{"formula": "TaVO5", "sg": "P-1", "xc": "PBEsol", "calculated band gap [eV]": 1.71}